First-principles data

AuScS2 (R-3m, No. 166) by r2SCAN -> isochoric specific heat at 298 K 0.295 J/(g K)
RbCuF3 (I4/mcm, No. 140) by r2SCAN -> isochoric specific heat at 298 K 0.541 J/(g K)
YAgSe2 (P-421m, No. 113) by r2SCAN -> isochoric specific heat at 298 K 0.272 J/(g K)
C8H10CoN4O6S2 (P-1) by r2SCAN+rVV10 -> isochoric specific heat at 298 K 0.897 J/(g K)
MgGeN2 (I-42d, No. 122) by r2SCAN -> isochoric specific heat at 298 K 0.544 J/(g K)
BaCa2O3 (P-3m1, No. 164) by r2SCAN -> isochoric specific heat at 298 K 0.498 J/(g K)
LaTeCl (P4/nmm, No. 129) by r2SCAN+rVV10 -> isochoric specific heat at 298 K 0.239 J/(g K)
NaFePO4 (Pnma) by r2SCAN+U -> isochoric specific heat at 298 K 0.702 J/(g K)